- α-quartz SiO2 in P3221, #154, gallium at the silicon position complexed with interstitial lithium, charge +1, spin 1/2, about C1 symmetry, nucleus: O with 2 Si at 1.59 to 1.64 Å, 2.54 Å from the atom with the most spin: r²SCAN on HSE06 geometries (remark: HSE06, which gave the structure, may spread the hole too far) electric quadrupole interaction constant eQV_zz/h of O-17 -4.71 MHz, spin density integrated over the atom's Voronoi cell 0.075 electrons
- monoclinic HfO2 in P21/c, Rh on Hf's site, charge +1, spin 1, about C1 symmetry, nucleus: O with 1 Rh at 1.84 Å and 2 Hf at 2.31 to 2.33 Å, 1.84 Å from the atom with the most spin: PBEsol on HSE06 geometries (remark: the sign means little, as η is near 1) electric quadrupole interaction constant eQV_zz/h of O-17 2.76 MHz